r²SCAN predicts that cobalt at a Σ = 27 (115)[11̄0] symmetrical tilt boundary in an fcc copper bicrystal (one solute per 1.00 nm² of boundary area) (remark: this method missed its lab check) has a segregation energy from a substitutional site in bulk Cu (negative if bound) (most stable site) of -0.02 eV.